DFT results

MACE-MPA-0 (machine-learned potential) run on Ni6Pd2Fe (010) surface (space group C2/m), 5.3 Å thick layer finished: surface energy = 2.1 J/m2
DD-r2SCANH run on double perovskite LaMgNaTeO6 finished: calculated widest gap near the Fermi level = 5.787 eV, calculated gap between filled and empty levels = 5.787 eV
r2SCAN+rVV10 run on NiPtHf2Si2 (11-20) surface (space group R3m), 8.3 Å thick layer finished: surface energy = 2.5 J/m2
r2SCAN-L run on Zn2CaNa2O4 (space group C2/m), Li_i^{×} center, pure-element reservoirs, 27-atom supercell (remark: doubtful: it includes the strain energy of another functional's geometry) finished: formation energy = 0.3 eV